Sc2Fe3Ir in R-3m
functional: r2SCAN
bulk modulus: 145 GPa

SrIrO4 in C2/c
functional: r2SCAN
bulk modulus: 74 GPa

Na2Ba3 in I4/mmm
functional: r²SCAN+rVV10
bulk modulus: 8 GPa

Cs2SmF5 in Pnma
functional: r²SCAN+rVV10
bulk modulus: 25 GPa

Sb2SeBr in R-3m
functional: r²SCAN+rVV10
bulk modulus: 25 GPa

HoCu2In in Fm-3m
functional: PBEsol
bulk modulus: 101 GPa

Ga3PSe3 in Pmn21
functional: r²SCAN+rVV10
bulk modulus: 49 GPa

HfTaAlC in P-6m2
functional: r2SCAN
bulk modulus: 177 GPa

HgCd4 in I4/mmm
functional: r2SCAN
bulk modulus: 51 GPa

BaLa4Ti4O15 in P3c1
functional: r2SCAN
bulk modulus: 152 GPa

chalcopyrite LiGaTe2 in I-42d
functional: r²SCAN+rVV10
bulk modulus: 31 GPa

Cd5Se4S in R3m
functional: r2SCAN
bulk modulus: 53 GPa

MoF3 in R-3c
functional: r2SCAN
bulk modulus: 22 GPa

Zr4BN2 in C2/m
functional: r2SCAN
bulk modulus: 171 GPa

FeOCl-type TiNBr
functional: r²SCAN+D4
bulk modulus: 45 GPa

Y5Cu2Bi in I4/mcm
functional: r2SCAN
bulk modulus: 61 GPa